At the RPBE level, TaNiAs (Pnma) (remark: −4.31 eV on another face) shows an adsorption energy of O less that of OOH by RPBE of -3.15 eV.
At the RPBE level, RuIr2Te6 (C2/m) (remark: −2.17 eV on another face) shows an adsorption energy of O less that of OOH by RPBE of -1.83 eV.